DFT results

* TiInRb$_2$I$_6$ in P-1: r2SCAN+U+rVV10 electron effective mass along a direction 5° from [100] 1.1 m₀, effective mass of electrons (21° from the normal to the a–c plane) 15 m₀, electron effective mass in a direction tilted 2 degrees from the perpendicular to the ab plane 27 m₀
* Pd$_4$Li$_{15}$ in I-43d: r2SCAN interband imaginary permittivity ε″ at 0.5 eV 98, interband imaginary permittivity ε″ at 0.75 eV 53, interband imaginary permittivity ε″ at 1 eV 31, interband imaginary permittivity ε″ at 1.25 eV 21, interband imaginary permittivity ε″ at 1.5 eV 12, interband imaginary permittivity ε″ at 2 eV 5.6